Calculated properties

Within r2SCAN meta-GGA, dissolved In in HfC (Fm-3m) (rich limits set by the pure elements or spontaneous vacancies, ignoring other compounds) (remark: this method missed its lab check; this route is in doubt) is found to have an activation energy for Hf-vacancy-mediated diffusion at equilibrium under Hf-rich conditions, referenced to the most stable site of 11.93 eV and a C-rich equilibrium activation enthalpy of diffusion via V_Hf, with its most stable site as the zero of energy of 10.45 eV.